{"compound": "ordered In0.5Ga0.5Se", "system": "isolated sheet", "method": "DFT (PBEsol)", "mean NN distance [Å]": 2.556, "thickness d from the bottommost to the topmost atom [Å]": 5.080, "unit-cell edge length a [Å]": 3.873, "average distance from the Se site to its 3 nearest neighbors [Å]": 2.558}
{"compound": "GaTe (gallium monotelluride)", "system": "isolated sheet, +2% in-plane biaxial strain", "method": "DFT (PBEsol)", "mean NN distance [Å]": 2.564, "thickness d from the bottommost to the topmost atom [Å]": 4.915, "min. Te–1NN distance [Å]": 2.687, "distance from Te to its farthest first-shell neighbor [Å]": 2.687}
{"compound": "Ni2ReSn", "space_group": "Fm-3m", "system": "on the lattice of Ni2MnSn", "method": "DFT (PBEsol)", "mean NN distance [Å]": 2.581, "average distance from the Re site to its 8 nearest neighbors [Å]": 2.581}
{"compound": "HfZrGe2O8", "space_group": "P-4m2", "system": "on the lattice of HfZrTi2O8", "method": "DFT (PBEsol)", "mean NN distance [Å]": 1.943, "average distance from the Ge site to its 6 nearest neighbors [Å]": 1.947}
{"compound": "NbWSe3S", "system": "sheet, +1.6% biaxial strain in its plane", "method": "DFT (PBEsol)", "mean NN distance [Å]": 2.489, "thickness d from the bottommost to the topmost atom [Å]": 3.364, "min. S–1NN distance [Å]": 2.413, "distance from S to its farthest first-shell neighbor [Å]": 2.462}
{"compound": "BiGaTe3", "system": "isolated sheet", "method": "DFT (PBE)", "mean NN distance [Å]": 2.948, "thickness d from the bottommost to the topmost atom [Å]": 7.192, "unit-cell edge length a [Å]": 4.225, "average distance from the Ga site to its 6 nearest neighbors [Å]": 2.930}
{"compound": "Ir7Ni", "space_group": "C2/m", "system": "(100) in-plane biaxial strain of +2.4%, no out-of-plane cell relaxation", "method": "DFT (PBEsol)", "mean NN distance [Å]": 2.703, "min. Ir–1NN distance [Å]": 2.695, "distance from Ir to its farthest first-shell neighbor [Å]": 2.762}
{"compound": "Sn3GeSSe7", "system": "sheet, -1% biaxial strain in its plane", "method": "DFT (PBEsol)", "mean NN distance [Å]": 2.599, "thickness d from the bottommost to the topmost atom [Å]": 3.332, "min. S–1NN distance [Å]": 2.406, "distance from S to its farthest first-shell neighbor [Å]": 2.581}
{"compound": "La2YCu3O6", "space_group": "C2/m", "system": "constrained to the YIn2Cu3O6 lattice", "method": "DFT (PBEsol)", "mean NN distance [Å]": 1.874, "average distance from the La site to its 6 nearest neighbors [Å]": 2.295}
{"compound": "Li2BiNbO6", "space_group": "R3", "system": "(10-10) in-plane biaxial strain of +2%, no out-of-plane cell relaxation", "method": "DFT (PBE)", "mean NN distance [Å]": 2.004, "min. Li–1NN distance [Å]": 2.014, "distance from Li to its farthest first-shell neighbor [Å]": 2.286}
{"compound": "MoSSe", "system": "isolated sheet, +1% in-plane biaxial strain", "method": "DFT (PBEsol)", "mean NN distance [Å]": 2.437, "thickness d from the bottommost to the topmost atom [Å]": 3.480, "min. S–1NN distance [Å]": 2.387, "distance from S to its farthest first-shell neighbor [Å]": 2.402}
{"compound": "ordered Ge0.75Si0.25O2", "space_group": "C2/m", "system": "shear strain of +1.5% between the [100] and [010] directions", "method": "DFT (PBEsol)", "mean NN distance [Å]": 1.825, "min. Ge–1NN distance [Å]": 1.849, "distance from Ge to its farthest first-shell neighbor [Å]": 1.924}
{"compound": "cristobalite-type boron arsenate", "system": "under uniaxial strain of +3% in the [110] direction, other dimensions fixed", "method": "DFT (PBE)", "mean NN distance [Å]": 1.524, "min. O–1NN distance [Å]": 1.484, "distance from O to its farthest first-shell neighbor [Å]": 1.485}
{"compound": "ordered Hf0.25Ti0.75Si", "space_group": "Pm", "system": "(001) in-plane biaxial strain of -4.5%, no out-of-plane cell relaxation", "method": "DFT (PBE)", "mean NN distance [Å]": 2.421, "min. Si–1NN distance [Å]": 2.326, "distance from Si to its farthest first-shell neighbor [Å]": 2.802}
{"compound": "MgBi", "space_group": "P-6m2", "system": "+2% biaxial strain in the (0001) plane, other dimensions held", "method": "DFT (PBEsol)", "mean NN distance [Å]": 3.162, "min. Bi–1NN distance [Å]": 3.162, "distance from Bi to its farthest first-shell neighbor [Å]": 3.162}
{"compound": "KCoO4", "space_group": "I41/a", "system": "on the lattice of KRuO4", "method": "DFT (PBE)", "mean NN distance [Å]": 1.843, "average distance from the Co site to its 4 nearest neighbors [Å]": 1.638}
{"compound": "BaSrTi2O6 (BST 50/50)", "space_group": "Amm2", "system": "constrained to the BaCaTi2O6 lattice", "method": "DFT (PBE)", "mean NN distance [Å]": 2.061, "average distance from the Sr site to its 5 nearest neighbors [Å]": 2.690}
{"compound": "ScB2N3", "space_group": "Cmc21", "system": "constrained to the AlB2N3 lattice", "method": "DFT (PBEsol)", "mean NN distance [Å]": 1.602, "average distance from the Sc site to its 4 nearest neighbors [Å]": 1.999}
{"compound": "HfWTi2Si4", "space_group": "Pm", "system": "under uniaxial strain of +1.6% in the [100] direction, other dimensions fixed", "method": "DFT (PBEsol)", "mean NN distance [Å]": 2.502, "min. Si–1NN distance [Å]": 2.412, "distance from Si to its farthest first-shell neighbor [Å]": 2.836}
{"compound": "RuCuAg", "space_group": "I4mm", "system": "(110) in-plane biaxial strain of +1.5%, no out-of-plane cell relaxation", "method": "DFT (PBEsol)", "mean NN distance [Å]": 2.628, "min. Ag–1NN distance [Å]": 2.640, "distance from Ag to its farthest first-shell neighbor [Å]": 2.901}
{"compound": "tetragonal monostrontium ruthenate", "space_group": "I4/mcm", "system": "(001) in-plane biaxial strain of -2.4%, no out-of-plane cell relaxation", "method": "DFT (PBE)", "mean NN distance [Å]": 2.082, "min. O–1NN distance [Å]": 1.960, "distance from O to its farthest first-shell neighbor [Å]": 2.008}
{"compound": "MoCo3", "space_group": "Pm-3m", "system": "constrained to the NbCo3 lattice", "method": "DFT (PBEsol)", "mean NN distance [Å]": 2.534, "average distance from the Mo site to its 12 nearest neighbors [Å]": 2.534}
{"compound": "Lu4ScGaAl2O12", "space_group": "R3", "system": "under uniaxial strain of +2.4% in the [1-100] direction, other dimensions fixed", "method": "DFT (PBEsol)", "mean NN distance [Å]": 2.013, "min. O–1NN distance [Å]": 1.941, "distance from O to its farthest first-shell neighbor [Å]": 2.334}
{"compound": "chalcopyrite AgGaS2", "space_group": "I-42d", "system": "+2% biaxial strain in the (001) plane, other dimensions held", "method": "DFT-LDA", "mean NN distance [Å]": 2.361, "min. Ga–1NN distance [Å]": 2.312, "distance from Ga to its farthest first-shell neighbor [Å]": 2.312}
{"compound": "CoCu2Ga", "space_group": "P4mm", "system": "constrained to the CoCu2Al lattice", "method": "DFT (PBEsol)", "mean NN distance [Å]": 2.425, "average distance from the Ga site to its 14 nearest neighbors [Å]": 2.631}
{"compound": "BaCa3O4", "space_group": "C2/m", "system": "on the lattice of SrCa3O4", "method": "DFT (PBEsol)", "mean NN distance [Å]": 2.334, "average distance from the Ba site to its 6 nearest neighbors [Å]": 2.585}
{"compound": "Hg2STe", "space_group": "P-4m2", "system": "+1.5% uniaxial strain along [001], other dimensions held", "method": "DFT (PBEsol)", "mean NN distance [Å]": 2.656, "min. Hg–1NN distance [Å]": 2.608, "distance from Hg to its farthest first-shell neighbor [Å]": 2.799}
{"compound": "Ta6Co7", "space_group": "R-3m", "system": "shear strain of +6.75% between the [11-20] and [1-100] directions", "method": "DFT (PBEsol)", "mean NN distance [Å]": 2.456, "min. Ta–1NN distance [Å]": 2.555, "distance from Ta to its farthest first-shell neighbor [Å]": 3.198}
{"compound": "HfVSn2S8", "space_group": "C2/m", "system": "constrained to the TiVSn2S8 lattice", "method": "DFT (PBEsol)", "mean NN distance [Å]": 2.442, "average distance from the Hf site to its 6 nearest neighbors [Å]": 2.510}
{"compound": "Ba2AsTaO6", "space_group": "P4/mmm", "system": "constrained to the Ba2SbTaO6 lattice", "method": "DFT (r2SCAN)", "mean NN distance [Å]": 2.212, "average distance from the As site to its 6 nearest neighbors [Å]": 2.174}
{"compound": "Mn2B (dimanganese boride)", "space_group": "I4/mcm", "system": "constrained to the Ni2B lattice", "method": "DFT (PBEsol)", "mean NN distance [Å]": 2.117, "average distance from the Mn site to its 15 nearest neighbors [Å]": 2.440}
{"compound": "NaCu3F7", "space_group": "C2/c", "system": "(010) in-plane biaxial strain of -4.5%, no out-of-plane cell relaxation", "method": "DFT (PBE)", "remark": "doubtful", "mean NN distance [Å]": 1.932, "min. F–1NN distance [Å]": 1.886, "distance from F to its farthest first-shell neighbor [Å]": 1.929}